Computed values

Crystal, Space group, Functional, Result
C15H11N3O4S, P21, r2SCAN+rVV10 shifted to the HSE06 gap, refractive index at 589 nm (at 26° from a) 1.89; refractive index at 589 nm (along b) 2.07; refractive index at 589 nm (at 16° from c) 2.11
Pb3(AsO4)Br3, No. 160, r2SCAN+rVV10 shifted to the HSE06 gap, refractive index at 589 nm (across c) 2.12; refractive index at 589 nm (along c) 2.00
barium indium phosphide (Ba5In2P6), No. 55, r2SCAN+rVV10 shifted to the HSE06 gap, refractive index at 589 nm (along a) 3.78; refractive index at 589 nm (along b) 3.70; refractive index at 589 nm (along c) 3.02
Sr2V2O7 (strontium pyrovanadate), No. 12, r2SCAN shifted to the HSE06 gap, refractive index at 589 nm (at 22° from a) 1.86; refractive index at 589 nm (along b) 1.94; refractive index at 589 nm (at 33° from c) 1.95
C9H16ClNO5, No. 2, r2SCAN+rVV10 shifted to the HSE06 gap, refractive index at 589 nm (at 58° from c) 1.58; refractive index at 589 nm (at 40° from a) 1.75; refractive index at 589 nm (at 32° from c) 1.77
BiCuPtS3, P212121, r2SCAN shifted to the HSE06 gap, refractive index at 589 nm (along a) 4.41; refractive index at 589 nm (along b) 4.26; refractive index at 589 nm (along c) 4.54
gallium titanium vanadium oxide (GaTiV2O6), No. 146, r2SCAN+U shifted to the HSE06 gap, refractive index at 589 nm (across c) 2.96; refractive index at 589 nm (along c) 2.75
silver plutonium chloride (AgPuCl4), No. 12, r2SCAN+rVV10 shifted to the HSE06 gap, refractive index at 589 nm (at 10° from a) 1.79; refractive index at 589 nm (at 21° from c) 1.88; refractive index at 589 nm (along b) 1.88
barium strontium tin selenide (BaSr2SnSe4), No. 74, r2SCAN+rVV10 shifted to the HSE06 gap, refractive index at 589 nm (along a) 2.83; refractive index at 589 nm (along b) 2.81; refractive index at 589 nm (along c) 2.78
intermetallic K5AgBi2, No. 166, r2SCAN+rVV10 shifted to the HSE06 gap, refractive index at 589 nm (across c) 2.82; refractive index at 589 nm (along c) 4.86
barium thulium gold telluride (BaTmAuTe3), No. 63, r2SCAN+rVV10 shifted to the HSE06 gap, refractive index at 589 nm (along a) 3.38; refractive index at 589 nm (along b) 3.40; refractive index at 589 nm (along c) 3.53
SrHf(PO4)2, No. 12, r2SCAN shifted to the HSE06 gap, refractive index at 589 nm (along b) 1.66; refractive index at 589 nm (at 31° from a) 1.68; refractive index at 589 nm (at 33° from c) 1.70
C14H24CuN2O10S4, No. 2, r2SCAN+rVV10 shifted to the HSE06 gap, refractive index at 589 nm (at 55° from c) 1.57; refractive index at 589 nm (at 30° from a) 1.72; refractive index at 589 nm (at 33° from b) 1.72
rubidium lithium magnesium chloride (Rb3LiMg2Cl8), No. 164, r2SCAN+rVV10 shifted to the HSE06 gap, refractive index at 589 nm (across c) 1.61; refractive index at 589 nm (along c) 1.62
CsUO3Cl, No. 11, r2SCAN shifted to the HSE06 gap, refractive index at 589 nm (at 29° from c) 1.81; refractive index at 589 nm (at 13° from a) 1.84; refractive index at 589 nm (along b) 1.90
strontium cobalt rhodium oxide (SrCoRhO6), No. 1, r2SCAN+U shifted to the HSE06 gap, refractive index at 589 nm (at 17° from a) 3.02; refractive index at 589 nm (at 19° from c) 3.17; refractive index at 589 nm (at 37° from b) 4.01
MgMnP2O7, No. 2, r2SCAN+U shifted to the HSE06 gap, refractive index at 589 nm (at 26° from c) 1.64; refractive index at 589 nm (at 37° from b) 1.66; refractive index at 589 nm (at 27° from a) 1.67
yttrium magnesium chromium sulfide (YMgCrS4), No. 74, r2SCAN shifted to the HSE06 gap, refractive index at 589 nm (along a) 2.68; refractive index at 589 nm (along b) 2.60; refractive index at 589 nm (along c) 2.60
Y3O4Cl, No. 63, r2SCAN shifted to the HSE06 gap, refractive index at 589 nm (along a) 1.89; refractive index at 589 nm (along b) 1.88; refractive index at 589 nm (along c) 1.90
sodium tin selenide (Na4SnSe4), No. 114, r2SCAN+rVV10 shifted to the HSE06 gap, refractive index at 589 nm (across c) 2.33; refractive index at 589 nm (along c) 2.35
manganese platinum protactinium oxide (MnPtPaO6), No. 15, r2SCAN shifted to the HSE06 gap, refractive index at 589 nm (at 36° from a) 2.76; refractive index at 589 nm (at 37° from c) 3.08; refractive index at 589 nm (along b) 3.11
C17H18N2O2, P-1, r2SCAN+rVV10 shifted to the HSE06 gap, refractive index at 589 nm (at 32° from c) 1.68; refractive index at 589 nm (at 34° from b) 1.75; refractive index at 589 nm (at 33° from a) 2.26
Rb3Ho2SbTe6, No. 12, r2SCAN+rVV10 shifted to the HSE06 gap, refractive index at 589 nm (perpendicular to the ab plane) 2.88; refractive index at 589 nm (along b) 3.43; refractive index at 589 nm (along a) 3.43
silver indium fluoride (Ag5InF8), No. 82, r2SCAN shifted to the HSE06 gap, refractive index at 589 nm (across c) 1.91; refractive index at 589 nm (along c) 1.89
CsRbTl2Te2, P-3m1, r2SCAN shifted to the HSE06 gap + SOC, refractive index at 589 nm (across c) 3.89; refractive index at 589 nm (along c) 3.76
cesium strontium iodide (Cs2SrI4), No. 12, r2SCAN+rVV10 shifted to the HSE06 gap, refractive index at 589 nm (at 11° from a) 1.86; refractive index at 589 nm (along b) 1.87; refractive index at 589 nm (at 36° from c) 1.88
Ba2(CN2)ICl, No. 8, r2SCAN+rVV10 shifted to the HSE06 gap, refractive index at 589 nm (at 21° from c) 1.77; refractive index at 589 nm (along b) 1.77; refractive index at 589 nm (at 15° from a) 1.99
strontium dysprosium niobium oxide (Sr2DyNbO6), No. 14, r2SCAN shifted to the HSE06 gap, refractive index at 589 nm (nearly perpendicular to the ab plane) 2.05; refractive index at 589 nm (along b) 2.05; refractive index at 589 nm (at 9° from a) 2.06
potassium actinium plutonium oxide (K4Ac3PuO8), No. 166, r2SCAN shifted to the HSE06 gap, refractive index at 589 nm (across c) 1.94; refractive index at 589 nm (along c) 1.82
K2RaSnPo4, No. 121, r2SCAN+rVV10 shifted to the HSE06 gap, refractive index at 589 nm (across c) 4.48; refractive index at 589 nm (along c) 3.85
VOF3 (vanadium oxytrifluoride), No. 8, r2SCAN+rVV10 shifted to the HSE06 gap, refractive index at 589 nm (at 10° from a) 1.80; refractive index at 589 nm (along b) 1.89; refractive index at 589 nm (at 35° from c) 1.99
barium indium oxide (BaIn2O4), No. 14, r2SCAN shifted to the HSE06 gap, refractive index at 589 nm (at 21° from a) 2.06; refractive index at 589 nm (along b) 2.07; refractive index at 589 nm (at 41° from c) 2.08